First-principles data

| formula | space group | system | method | remark | result |
|---|---|---|---|---|---|
| monoclinic niobium nickel silicide (Nb₃NiSi₂) | P2₁/m | - | r2SCAN | - | formation energy -0.65 eV/atom |
| tetragonal Ti-Ta-Cr compound TiTa₂Cr₆ | I4₁/amd | - | r2SCAN | - | volume 13.5 Å³/atom |
| orthorhombic indium antimonide (InSb) | Pnnm | - | HSE06 with spin-orbit coupling | - | inversion energy by HSE06 (negative if inverted) -0.18 eV |
| orthorhombic PtSi₂As₄ | Pca2₁ | - | a learned potential, on a structure that the potential relaxed and DFT didn't | - | volume by a learned potential, on a structure that it relaxed and DFT didn't 20.34 Å³ per atom; formation energy by a learned potential, on a structure that it relaxed and DFT didn't -0.200 eV per atom; energy above rivals by a learned potential, on a structure that it relaxed and DFT didn't 109 meV per atom |
| monoclinic chromium ruthenium antimonide (Cr₂RuSb₆) | P2₁/c | - | r2SCAN+rVV10 | - | formation energy -0.14 eV/atom |
| cubic Co-In compound Co₃In₇ | Im-3m | - | r2SCAN | - | shear modulus 43 GPa; Young's modulus 109 GPa |
| YMo4N5 | Pbcm | no spin | r2SCAN | - | volume 12.1 Å³/atom |
| triclinic manganese molybdenum oxide (Mn₂MoO₆) | P-1 | - | HSE06 | - | calculated band gap 3.12 eV |
| HgW3O9 | P63cm | - | HSE06 | - | volume 14.1 Å³/atom |
| Tc3Mn4Os | Pm | - | r2SCAN | - | density 10.55 g/cm³; cohesive energy 4.99 eV/atom; states at Fermi level 0.78 per eV per atom |
| orthorhombic indium gallium vanadium oxide (InGaV₂O₆) | Pna2₁ | - | r2SCAN+U | - | volume 11.3 Å³/atom |
| tetragonal barium tin niobium nitride (BaSnNbN₃) | P4/nmm | - | r2SCAN | - | volume 17.3 Å³/atom |
| B2 CoHf | Pm-3m | - | r2SCAN | - | density 12.39 g/cm³; energy above competing phases -169 meV/atom; cohesive energy 5.96 eV/atom; states at Fermi level 0.38 per eV per atom |
| (001) monoclinic Cs₃GeTeS₃ surface | C2/m | - | r2SCAN | - | surface energy 0.12 J/m2 |
| YCuNiS4 | P-1 | - | r2SCAN+rVV10 | - | density 4.19 g/cm³; energy above competing phases 69 meV/atom; cohesive energy 4.73 eV/atom |
| hexagonal niobium rhodium boride (Nb₂Rh₂B₃) | P6₃/mmc | - | r2SCAN | the magnetic order is undecided | net magnetic moment 0.08 μB/atom |